clean anatase TiO2(101), surface Ti atom (bonded to 5 O, and to O of the adsorbate; 0.7 Å below the adsorbate-free surface's top heavy atom) beside intact adsorbed acetic acid, adsorbate coverage of 0.86 per nm²
functional: HSE06 ΔSCF on r²SCAN+rVV10 geometries
remark: less sure for a transition metal in a compound
core-level Ti 2p3/2 binding-energy shift (relative to the substrate's own line): 0.15 eV

bare C54-TiSi2(001), surface Ti atom (bonded to H and 8 Si, and to Si of the adsorbate; level with the adsorbate-free surface's top heavy atom; one of 2 alike) beside reacted SiH3Cl (split into SiH3 (on Si and Ti) and Cl (on Ti)), coverage 0.64 per nm²
functional: RPBE ΔSCF on r²SCAN+rVV10 geometries
remark: its lab check passed, but had no case like this; the thin slab distorts; the surface is metastable, as it has a lower form; other products may be lower
core-level Ti 2p3/2 binding-energy shift (relative to the substrate's own line): 0.48 eV

pristine TiN(100), surface Ti atom (bonded to 5 N, and to Al of the adsorbate; 0.1 Å below the adsorbate-free surface's top heavy atom) beside the adsorbed product of the step AlMe2Cl → AlMeCl* + Me*, adsorbate coverage of 0.86 per nm²
functional: r²SCAN ΔSCF on r²SCAN+rVV10 geometries
remark: its lab check passed, but had no case like this; the program warned about the relaxation's electronic state; the product may have lower forms
core-level Ti 2p3/2 binding-energy shift (relative to the substrate's own line): -0.10 eV
initial-state part of the Ti 2p3/2 shift (relative to the substrate's own line): -0.25 eV
final-state (screening) part of the Ti 2p3/2 shift (relative to the substrate's own line): 0.15 eV